[DD-RSH-CAM] α-quartz germanium oxide (space group P3_121), F_i (remark: this charge state isn't settled): d_min(F–Ge), q = 0 = 1.74 Å, d_min(F–Ge), q = -1 = 1.94 Å